Simulation summary

HSE06 on r²SCAN geometries gives interstitially incorporated Rh in amorphous GeS2 (q = 0, mean over supercells) (remark: not checked against measurements; a learned potential made the glass; the guest binds to a flaw of the glass in some cells; a lower path may be missing; the glass settles at the lowest site, which raises the barrier) a barrier to migrate 10 Å from its lowest site of 2.08 eV.